MoFeNi2P2 (space group Amm2, #38), (001) plane strained biaxially by +2%, remaining dimensions unchanged / DFT (PBEsol) / density of states within about 0.4 eV of the Fermi level: 0.676 states/eV per atom / spin polarisation near the Fermi level: -31.71 % / largest spin moment on one atom: 2.002 μB / energy relative to the unstrained cell: 13.01 meV/atom / mean in-plane stress, positive in tension: 8.957 GPa
VTaSe4 (space group P-6m2, #187), spin-unpolarized / vdW-DF-cx (remark: doubtful) / density of states within about 0.4 eV of the Fermi level: 0.734 states/eV per atom
Sn (space group Pm-3m) / DFT (PBEsol) (remark: doubtful) / density of states within about 0.4 eV of the Fermi level: 0.557 states/eV per atom
NaNiO2 (space group Cmcm, #63), spin-unpolarized / r2SCAN meta-GGA (remark: doubtful: the average over energy may be far from the value at the Fermi level itself, and can even change the other way) / density of states within about 0.4 eV of the Fermi level: 0.633 states/eV per atom
MoReSn2S8 (space group P3m1, #156), (0001) plane strained biaxially by +3%, remaining dimensions unchanged / DFT-LDA / density of states within about 0.4 eV of the Fermi level: 0.246 states/eV per atom
TaMo3S8 (space group Imm2, #44), (010) plane strained biaxially by +4.5%, remaining dimensions unchanged / GFN1-xTB (tight binding) (remark: doubtful: it relaxed to a cell whose proportions differ from the given one's by over 8%) / density of states within about 0.4 eV of the Fermi level: 0.394 states/eV per atom / energy relative to the unstrained cell: 40.38 meV/atom / mean in-plane stress, positive in tension: 7.393 GPa
PbSi5C5Sn (space group P3m1, #156), (0001) plane strained biaxially by +1.6%, remaining dimensions unchanged / DFT-LDA / density of states within about 0.4 eV of the Fermi level: 0.141 states/eV per atom
spinel CuCr2Se4 / DFT (PBEsol) / density of states within about 0.4 eV of the Fermi level: 0.345 states/eV per atom / spin polarisation near the Fermi level: 67.04 % / largest spin moment on one atom: 2.758 μB; vs measured: ordered moment 2.8079 μB (spinel, for Cr, 4.2 K, B site)
Ti3W2Al11 (space group P4mm, #99), uniaxial [110] strain of -2.4%, laterally clamped / DFT (PBE) / density of states within about 0.4 eV of the Fermi level: 0.382 states/eV per atom
TaWMo2Si8 (space group I-4m2, #119), +3% isotropic strain within the (001) plane / DFT (PBEsol) (remark: doubtful: the average over energy may be far from the value at the Fermi level itself, and can even change the other way) / density of states within about 0.4 eV of the Fermi level: 0.259 states/eV per atom
Zr2Ti2Pt3Si5 (space group C2, #5) / RPBE / density of states within about 0.4 eV of the Fermi level: 0.620 states/eV per atom
Co3Ag (space group I4/mmm, #139), ferromagnetic order / DFT (PBE) / density of states within about 0.4 eV of the Fermi level: 1.248 states/eV per atom / spin polarisation near the Fermi level: -76.03 % / largest spin moment on one atom: 1.785 μB
Co4GeSi3 (space group P21, #4) / DFT (PBEsol) / density of states within about 0.4 eV of the Fermi level: 0.617 states/eV per atom
Mo3TaS6Se2 (space group P3m1, #156), -1.5% isotropic strain within the (0001) plane / PBE+D3(BJ) / density of states within about 0.4 eV of the Fermi level: 0.183 states/eV per atom / energy relative to the unstrained cell: 7.168 meV/atom / mean in-plane stress, positive in tension: -4.103 GPa
MoTiV2O8 (space group Cm, #8) / DFT (PBEsol) / density of states within about 0.4 eV of the Fermi level: 0.486 states/eV per atom / spin polarisation near the Fermi level: 52.53 % / largest spin moment on one atom: 0.932 μB
ThB12 (space group Fm-3m, #225), -1.2% isotropic strain within the (111) plane / DFT (PBEsol) / density of states within about 0.4 eV of the Fermi level: 0.126 states/eV per atom / energy relative to the unstrained cell: 4.871 meV/atom / mean in-plane stress, positive in tension: -7.832 GPa
Ca3Cu2O4Cl2 (space group I4/mmm), -2.4% uniaxial strain along [001] / r2SCAN meta-GGA / density of states within about 0.4 eV of the Fermi level: 0.140 states/eV per atom / energy relative to the unstrained cell: 1.349 meV/atom / uniaxial stress, positive in tension: -1.423 GPa
WMo7Ir5Pt3 (space group Pm, #6), uniaxial strain ∥ [001]: +2% / DFT (PBEsol) / density of states within about 0.4 eV of the Fermi level: 0.600 states/eV per atom / energy relative to the unstrained cell: 8.084 meV/atom / uniaxial stress, positive in tension: 8.890 GPa
W3MoSi8 (space group P2/m, #10) / DFT (PBE) / density of states within about 0.4 eV of the Fermi level: 0.125 states/eV per atom
Fe2PtPd (space group Pmm2, #25), ferromagnetic order / DFT (PBE) / density of states within about 0.4 eV of the Fermi level: 0.798 states/eV per atom / spin polarisation near the Fermi level: -45.88 % / largest spin moment on one atom: 2.997 μB
TaSiCSn (space group P3m1, #156), at p = 20 GPa / SCAN / density of states within about 0.4 eV of the Fermi level: 0.599 states/eV per atom
TaMo2N3 (space group P-3m1), -1.5% biaxial strain in the (10-10) plane / r2SCAN meta-GGA / density of states within about 0.4 eV of the Fermi level: 0.393 states/eV per atom
MnFe2Si (space group R-3m, #166), +1.5% isotropic strain within the (11-20) plane / DFT (PBE) (remark: doubtful) / density of states within about 0.4 eV of the Fermi level: 0.749 states/eV per atom / largest spin moment on one atom: 2.587 μB / energy relative to the unstrained cell: 6.567 meV/atom / mean in-plane stress, positive in tension: 6.342 GPa
PbSi5C3Ge3 (space group P3m1) / DFT (PBEsol) / density of states within about 0.4 eV of the Fermi level: 0.282 states/eV per atom
Ge3Si5C4 (space group P3m1, #156) / DFT (PBE) / density of states within about 0.4 eV of the Fermi level: 0.170 states/eV per atom
Nb2CN (space group C2/m, #12) / r2SCAN meta-GGA / density of states within about 0.4 eV of the Fermi level: 0.340 states/eV per atom
Hf5NbC6 (space group C2/m, #12), -1% isotropic strain within the (001) plane / DFT (PBE) / density of states within about 0.4 eV of the Fermi level: 0.185 states/eV per atom / energy relative to the unstrained cell: 4.428 meV/atom / mean in-plane stress, positive in tension: -5.794 GPa
Al4ZrC4 (space group P-3m1, #164), shear strain of +4.5% between the [11-20] and [0001] directions / DFT (PBE) / density of states within about 0.4 eV of the Fermi level: 0.120 states/eV per atom / energy relative to the unstrained cell: 8.529 meV/atom / shear stress: 5.121 GPa
MoV3O8 (space group C2/m, #12) / DFT (PBEsol) / density of states within about 0.4 eV of the Fermi level: 0.598 states/eV per atom / spin polarisation near the Fermi level: 37.60 %
HfZr2Nb2O10 (space group R-3m, #166), (0001) plane strained biaxially by +2%, remaining dimensions unchanged / DFT (PBE) (remark: doubtful) / density of states within about 0.4 eV of the Fermi level: 0.527 states/eV per atom
WSe2 (space group Pa-3, #205) / GFN1-xTB (tight binding) / density of states within about 0.4 eV of the Fermi level: 1.337 states/eV per atom / shear modulus (Hill average): 57.50 GPa / Young's modulus (Hill average): 162.1 GPa / energy relative to the trigonal prismatic (2H) structure: 388.5 meV/atom / Poisson's ratio (Hill average): 0.410 / longitudinal speed of sound in a polycrystal: 6.195 km/s; vs measured: WSe2 (P63/mmc): Young's modulus 258.6 GPa (monolayer)
BaCuF4 (space group Cmc21, #36), uniaxial strain ∥ [100]: -2% / DFT (PBE) / density of states within about 0.4 eV of the Fermi level: 0.348 states/eV per atom